Simulation summary

* CsHf2KTe4 in Pm, monoclinic: DFT-PBEsol atomic volume 31.4 Å³/atom
* Cu2ErSi2 in I4/mmm, tetragonal: PET-OMat-S (machine-learned potential) atomic volume 15.5 Å³/atom
* AlCuPtRu in Pmmm, orthorhombic: DFT-r2SCAN atomic volume 13.3 Å³/atom
* GeHgMgP4Pb in I-4, tetragonal: rVV10 atomic volume 25.4 Å³/atom